{"compound": "monoclinic V5S8", "space_group": "C2/m", "system": "Zr(V) (site 1 of 3), site fraction 1/10", "method": "DFT (r2SCAN)", "lattice constant a [Å]": 11.55, "cell parameter along the b axis [Å]": 6.997, "c [Å]": 8.136, "mean dopant-site bond length (CN = 6) [Å]": 2.549, "change in cell volume per atom [%]": 8.017}
{"compound": "tetragonal Fe2CoPd9", "space_group": "P4/mmm", "system": "Au(Pd) (site 1 of 4), site fraction 1/36", "method": "MACE-MPA-0 (machine-learned potential)", "substitution energy [eV]": 0.1}
{"compound": "orthorhombic V2TaNbO8", "space_group": "Immm", "system": "neutral Ta(V), 36 atoms per supercell, pure elements as reference", "method": "DFT (r2SCAN)", "remark": "doubtful: the run may have ended in a false, metastable or unconverged electronic or spin state", "E_form [eV]": -1.2}
{"compound": "A15 V3Au", "system": "Lu(Au), site fraction 1/8", "method": "DFT (r2SCAN)", "lattice constant a [Å]": 4.864, "mean dopant-site bond length (CN = 12) [Å]": 2.778, "change in cell volume per atom [%]": 1.449}
{"compound": "orthorhombic CoNi3Cu2Al6", "space_group": "Amm2", "system": "neutral Cu(Ni) (site 1 of 3), calculated in a cell of 24 atoms", "method": "DFT (r2SCAN)", "DOS near E_F (about ±0.4 eV) [states/eV per atom]": 0.315, "spin polarization ratio near the Fermi energy [%]": -6.80}
{"compound": "CaNiGe", "space_group": "P4/nmm", "method": "DFT (PBEsol)", "E_form [eV per atom]": -0.6}
{"compound": "trigonal Mg6Ag2Ga", "space_group": "P-3m1", "system": "neutral V(Ag), calculated in a cell of 36 atoms", "method": "LAK", "DOS near E_F (about ±0.4 eV) [states/eV per atom]": 0.280}
{"compound": "orthorhombic Ag3CuIn (100) surface", "space_group": "Pnma", "system": "3.5 Å slab", "method": "r2SCAN+D3(BJ)-ATM", "remark": "doubtful: it includes the strain energy of another functional's geometry", "surface energy γ [J/m2]": 1.2}